DFT results

When lithium gallium selenide (LiGaSe₂) (Pna2₁, No. 33) is calculated with r²SCAN+D3, the calculated minimum direct band gap is 2.81 eV. Experimentally, it has a band gap of 3.34 eV (single crystal, 298 K). We ran optB86b-vdW on HgGdCsSe₃ (Cmcm, No. 63) and found that its calculated minimum direct band gap is 1.28 eV. Experiment gives it a band gap of 2.54 eV (orthorhombic, single crystal, (010) face).